Crystal & Space group & Theory & V/N [A^3/atom] \\
\hline
InAl$_{4}$P$_{2}$As$_{3}$ & R3m & r2SCAN+D3(BJ)-ATM & 22.7 \\